First-principles data

Task: estimate the DFT (r2SCAN) result for NiPd2Pt (P4/mmm).
Answer: average volume of nickel atoms by Bader partitioning 10.6 Å^3, average volume of palladium atoms by Bader partitioning 14.4 Å^3 and average volume of platinum atoms by Bader partitioning 17.0 Å^3

Task: estimate the DFT (r2SCAN) result for La7S (Cmcm).
Answer: average volume of lanthanum atoms by Bader partitioning 36.1 Å^3 and average volume of sulfur atoms by Bader partitioning 26.4 Å^3

Q: What does DFT (r2SCAN) give for CsYTe3O8 (R-3)?
A: The average volume of cesium atoms by Bader partitioning is 35.8 Å^3, the average volume of yttrium atoms by Bader partitioning is 12.7 Å^3, the average volume of tellurium atoms by Bader partitioning is 17.0 Å^3 and the average volume of oxygen atoms by Bader partitioning is 15.9 Å^3.

Task: estimate the DFT (r2SCAN) result for Y2PdPt3In2 (P3m1).
Answer: average volume of yttrium atoms by Bader partitioning 14.8 Å^3, average volume of palladium atoms by Bader partitioning 21.1 Å^3, average volume of platinum atoms by Bader partitioning 24.5 Å^3 and average volume of indium atoms by Bader partitioning 18.7 Å^3

Q: What does r²SCAN+rVV10 give for Pb3SbBr3 (P2_1/m)?
A: The average volume of lead atoms by Bader partitioning is 28.0 Å^3, the average volume of antimony atoms by Bader partitioning is 37.4 Å^3 and the average volume of bromine atoms by Bader partitioning is 38.5 Å^3.

Q: What does r²SCAN+rVV10 give for SrLaAgS3 (Pnma)?
A: The average volume of silver atoms by Bader partitioning is 18.7 Å^3, the average volume of strontium atoms by Bader partitioning is 19.6 Å^3, the average volume of lanthanum atoms by Bader partitioning is 20.5 Å^3 and the average volume of sulfur atoms by Bader partitioning is 30.8 Å^3.

Q: What does DFT (r2SCAN) give for Nb2CrMn5B2 (P4/mbm)?
A: The average volume of niobium atoms by Bader partitioning is 13.5 Å^3, the average volume of chromium atoms by Bader partitioning is 12.3 Å^3, the average volume of manganese atoms by Bader partitioning is 11.7 Å^3 and the average volume of boron atoms by Bader partitioning is 9.8 Å^3.

Q: What does DFT (r2SCAN) give for BeSiO3 (Ibam)?
A: The average volume of beryllium atoms by Bader partitioning is 1.4 Å^3, the average volume of silicon atoms by Bader partitioning is 2.7 Å^3 and the average volume of oxygen atoms by Bader partitioning is 16.2 Å^3.